According to r²SCAN, Ni4SnAs3 in Imm2 has a magnetic moment of 0.0 μ_B/atom.

At the r²SCAN level, Au4In2La in I4/mmm, No. 139 shows a magnetic moment of 0.0 μ_B/atom.

At the r²SCAN level, Ti2WSi6 in C222 shows a magnetic moment of 0.0 μ_B/atom.

At the r²SCAN+rVV10 level, BaAu2GeSe4 in I222 shows a magnetic moment of 0.0 μ_B/atom.